Calculated properties

Compound, Space group, Method, Theoretical VBM–CBM gap [eV]
NiMnCl₆, P3̄1m, PBE0, 2.6